Computed values

formula	space group	case	method	remark	result
Pd6SbTe2	I4mm	+0.5% biaxial strain in the (001) plane	GGA-PBEsol	-	DOS near E_F (about ±0.2 eV) 0.555 states/eV per atom; E(ε) − E(0) 0.067 meV atom⁻¹; avg. in-plane stress (+ = tension) 0.449 GPa
SrYMg4Pd2	Amm2	-	r²SCAN	-	DOS near E_F (about ±0.2 eV) 0.567 states/eV per atom
Nb4Mo3Ru	Pmmm	-	r2SCAN-L	-	DOS near E_F (about ±0.2 eV) 0.599 states/eV per atom
Mn2IrN	P-6m2	-	HSE06	doubtful: a missing or small moment may come from starting with too little spin, or none	DOS near E_F (about ±0.2 eV) 0.704 states/eV per atom; Fermi-surface average of v_F 3.565 10⁵ m/s